According to r²SCAN+U, Li3NiFe2F12 (No. 109) has an atomic volume of 10.6 Å³ per atom.